A15 Zr$_{3}$Au was studied in DFT-r2SCAN, where its shear modulus equals 56 GPa and its Young's modulus equals 146 GPa.
Within DFT-r2SCAN, GaN (Pbca) is found to have a net moment of 0.00 μB/atom.
Within r2SCAN+rVV10, Ag$_{3}$TaTe$_{4}$ (#215) is found to have a density of 6.55 g/cm³, an energy above competing phases of -5 meV/atom and a cohesive energy of 3.67 eV/atom.
Within r2SCAN+rVV10, KRhTe (#129) is found to have an energy of formation of -0.49 eV/atom.
Cs6Rb3Al3H4F14 (Immm) was studied in DFT-r2SCAN, where its energy of formation equals -2.74 eV/atom.
Within DFT-r2SCAN, MgBeSiB$_{5}$ (#64) is found to have an energy of formation of -0.09 eV/atom.
Within DFT-r2SCAN, Mg$_{2}$Pd$_{6}$Be (#225) is found to have a net moment of 0.00 μB/atom.
Within r2SCAN+rVV10, Cd(OH)F (#19) is found to have a shear modulus of 26 GPa and a Young's modulus of 72 GPa.
Within DFT-r2SCAN, NiCu2Be2 (P4/mmm) is found to have a volume of 9.6 Å³/atom.
TiTe (#187) was studied in DFT-PBEsol, where its net moment equals 0.00 μB/atom.
Pt$_{5}$SnP (#123) was studied in DFT-r2SCAN, where its shear modulus equals 41 GPa and its Young's modulus equals 117 GPa.
Bi$_{3}$Sb$_{2}$Br$_{2}$F$_{13}$ (#9) was studied in DFT-HSE06, where its calculated least direct gap equals 4.84 eV and its calculated band gap with spin-orbit coupling equals 3.69 eV.